DFT results

crystal  space group  theory  density of states within about 0.2 eV of the Fermi level [states/eV per atom]
Ni2Y2GeSi  P-6m2  r²SCAN+SOC  0.883